{"compound": "In₂Sb₂Se₃Te₃", "space_group": "Cm", "system": "lattice fixed to that of Bi₂Sb₂Se₃Te₃", "method": "PBE+D3(BJ)", "nearest-neighbor distance averaged over all atoms [Å]": 2.913, "average distance from the In site to its 6 nearest neighbors [Å]": 2.895}
{"compound": "ordered WGe₀.₅Si₁.₅", "space_group": "P2/m", "system": "+3.38% [001]/[010] shear strain", "method": "r²SCAN", "nearest-neighbor distance averaged over all atoms [Å]": 2.585, "minimum first-shell coordination distance d_min of Ge [Å]": 2.632, "longest Ge–neighbour distance in the first coordination sphere [Å]": 2.726}
{"compound": "Si₂N₂O", "space_group": "Cmc2₁", "system": "-3% equibiaxial strain in (010), other strain components zero", "method": "PBEsol", "nearest-neighbor distance averaged over all atoms [Å]": 1.655, "minimum first-shell coordination distance d_min of Si [Å]": 1.621, "longest Si–neighbour distance in the first coordination sphere [Å]": 1.720}
{"compound": "PbZnSnS₄", "space_group": "R3m", "system": "lattice fixed to that of PbZnGeS₄", "method": "PBE+D3(BJ)", "nearest-neighbor distance averaged over all atoms [Å]": 2.480, "average distance from the Sn site to its 6 nearest neighbors [Å]": 2.584}
{"compound": "alpha-Zr", "method": "PBE", "remark": "doubtful", "nearest-neighbor distance averaged over all atoms [Å]": 3.187, "average distance from the Zr site to its 12 nearest neighbors [Å]": 3.205}
{"compound": "YScGa₄N₆", "space_group": "Cm", "system": "+2.4% equibiaxial strain in (001), other strain components zero", "method": "PBE", "nearest-neighbor distance averaged over all atoms [Å]": 2.035, "minimum first-shell coordination distance d_min of Y [Å]": 2.282, "longest Y–neighbour distance in the first coordination sphere [Å]": 2.394}
{"compound": "ordered Hf₀.₇₅Zr₀.₂₅O₂", "space_group": "Amm2", "system": "-2.4% axial strain along [010] at fixed cross-section", "method": "PBEsol", "nearest-neighbor distance averaged over all atoms [Å]": 2.048, "minimum first-shell coordination distance d_min of Zr [Å]": 2.050, "longest Zr–neighbour distance in the first coordination sphere [Å]": 2.076}
{"compound": "Pb2Sn2TeSSe2", "space_group": "P4/mmm", "system": "+1.5% biaxial strain in the (100) plane, other dimensions held", "method": "r²SCAN", "nearest-neighbor distance averaged over all atoms [Å]": 2.991, "minimum first-shell coordination distance d_min of Pb [Å]": 2.858, "longest Pb–neighbour distance in the first coordination sphere [Å]": 3.363}
{"compound": "VCl₂", "space_group": "C2/m", "system": "+4.5% [010]/[001] shear strain", "method": "PBE+D3(BJ)", "nearest-neighbor distance averaged over all atoms [Å]": 2.447, "minimum first-shell coordination distance d_min of Cl [Å]": 2.447, "longest Cl–neighbour distance in the first coordination sphere [Å]": 2.461}
{"compound": "ordered Hf₀.₅Zr₀.₅S₂", "system": "2D slab, biaxial strain ε∥ = -1.5%", "method": "r²SCAN", "nearest-neighbor distance averaged over all atoms [Å]": 2.537, "thickness d from the bottommost to the topmost atom [Å]": 2.941, "minimum first-shell coordination distance d_min of Hf [Å]": 2.527, "longest Hf–neighbour distance in the first coordination sphere [Å]": 2.534}
{"compound": "Li₂VSe₂", "space_group": "P4̄m2", "system": "+2.25% [001]/[100] shear strain", "method": "PBEsol", "nearest-neighbor distance averaged over all atoms [Å]": 2.523, "minimum first-shell coordination distance d_min of Se [Å]": 2.503, "longest Se–neighbour distance in the first coordination sphere [Å]": 2.609}
{"compound": "GaAl₂PAs₂", "space_group": "P3m1", "system": "+2% equibiaxial strain in (0001), other strain components zero", "method": "PBEsol", "nearest-neighbor distance averaged over all atoms [Å]": 2.437, "minimum first-shell coordination distance d_min of P [Å]": 2.381, "longest P–neighbour distance in the first coordination sphere [Å]": 2.441}
{"compound": "InBNAs", "space_group": "R3m", "system": "lattice fixed to that of InBNP", "method": "PBE", "nearest-neighbor distance averaged over all atoms [Å]": 1.814, "average distance from the As site to its 3 nearest neighbors [Å]": 2.098}
{"compound": "MnB₂", "space_group": "P6/mmm", "system": "-3.6% equibiaxial strain in (112̄0), other strain components zero", "method": "PBE", "remark": "not the ground state", "nearest-neighbor distance averaged over all atoms [Å]": 1.842, "minimum first-shell coordination distance d_min of Mn [Å]": 2.175, "longest Mn–neighbour distance in the first coordination sphere [Å]": 2.219}
{"compound": "TiCoBi", "space_group": "F4̄3m", "system": "lattice fixed to that of ZrCoBi", "method": "PBEsol", "nearest-neighbor distance averaged over all atoms [Å]": 2.659, "average distance from the Ti site to its 4 nearest neighbors [Å]": 2.659}
{"compound": "YSi2", "space_group": "P6/mmm", "method": "PBEsol", "remark": "doubtful", "nearest-neighbor distance averaged over all atoms [Å]": 2.584, "average distance from the Si site to its 3 nearest neighbors [Å]": 2.352}